GaTeCl, freestanding sheet
functional: DFT-HSE06
calculated band gap: 3.26 eV